bare RuAl (110) substrate, surface Al atom (bonded to 6 Ru and 3 Al, and to Cl of the adsorbate; level with the adsorbate-free surface's top heavy atom; one of 2 alike) beside reacted GeCl4 (split into ClGe (on Ru) and 3 × Cl (on Al and Ru)), coverage 1.00 per nm²
functional: RPBE ΔSCF on r2SCAN+rVV10 geometries
remark: its lab check passed, but had no case like this; its calibration, in a metal, may not carry over; other products may be lower
aluminum 2p3/2 electron binding energy below the Fermi level after calibration against a single experimental peak: 72.38 eV

bare NiAl (110) substrate, surface Al atom (bonded to 6 Ni and 4 Al, and to O and C of the adsorbate; 0.1 Å above the adsorbate-free surface's top heavy atom) beside reacted Cr(CO)6 (split into C5CrO5 (on Al and Ni) and CO (on Ni)), coverage 1.08 per nm²
functional: RPBE ΔSCF on r2SCAN+rVV10 geometries
remark: its lab check passed, but had no case like this; its calibration, in a metal, may not carry over; other products may be lower
aluminum 2p3/2 electron binding energy below the Fermi level after calibration against a single experimental peak: 73.03 eV

hydroxylated ($\bar{1}$11) face of monoclinic-phase HfO$_{2}$ bearing 2.3 terminal and 2.3 bridging OH groups per square nanometer, Al atom (in C4H10Al; bonded to 2 C, and to 2 O of the surface) of the adsorbed product of the step O-H* + AlEt3 → O-AlEt2* + C2H6, coverage 0.76 per nm²
functional: HSE06 ΔSCF on r2SCAN+rVV10 geometries
remark: its lab check passed, but had no case like this; its calibration, in a metal, may not carry over; the product may have lower forms
aluminum 2p3/2 ionisation energy referred to the adsorbate-free surface's vacuum level after calibration against a single measured line: 77.72 eV

bare amorphous Al2O3, surface Al atom (bonded to 4 O; 1.8 Å below the surface's top heavy atom; one of 9 alike)
functional: r2SCAN ΔSCF on r2SCAN+rVV10 geometries
remark: one small patch, and a learned potential made the glass; its calibration, in a metal, may not carry over
vacuum-referenced Al 2p3/2 core-level binding energy calibrated against one experimental peak: 80.06 eV

bare AlN (10$\bar{1}$0) substrate, surface Al atom (bonded to 3 N, and to N of the adsorbate; level with the adsorbate-free surface's top heavy atom; one of 2 alike) beside reacted SiH(NMe2)3 (split into C4H13N2Si (on Al and N) and C2H6N (on Al)), coverage 1.08 per nm²
functional: r2SCAN ΔSCF on r2SCAN+rVV10 geometries
remark: its lab check passed, but had no case like this; its calibration, in a metal, may not carry over; other products may be lower
aluminum 2p3/2 ionisation energy referred to the adsorbate-free surface's vacuum level after calibration against a single measured line: 77.65 eV

p(2×2) asymmetric-dimer reconstruction of clean Si(100), Al atom (in C4H10AlO; bonded to O and C, and to Si of the surface) of reacted AlMe2(OiPr) (split into C4H10AlO (on Si) and CH3 (on Si)), coverage 0.85 per nm²
functional: HSE06 ΔSCF on r2SCAN+rVV10 geometries
remark: its lab check passed, but had no case like this; its calibration, in a metal, may not carry over; other products may be lower
aluminum 2p3/2 ionisation energy referred to the adsorbate-free surface's vacuum level after calibration against a single measured line: 79.30 eV

α-cristobalite SiO$_{2}$(101) with 4.9 Q³ silanols/nm², Al atom (in C2H6Al; bonded to 2 C, and to 2 O of the surface) of the adsorbed product of the step O-SiMe3* + AlMe3 → O-AlMe2* + SiMe4 (earlier: SiMe3(NMe2) binds at O-H and loses NMe2 as HNMe2), coverage 0.61 per nm²
functional: HSE06 ΔSCF on r2SCAN+rVV10 geometries
remark: its lab check passed, but had no case like this; its calibration, in a metal, may not carry over; the product may have lower forms
aluminum 2p3/2 ionisation energy referred to the adsorbate-free surface's vacuum level after calibration against a single measured line: 79.04 eV